DFT results

Crystal	Symmetry	Method	ΔH_f [eV per atom]
InGa4PAs4	R3m	WC	-0.29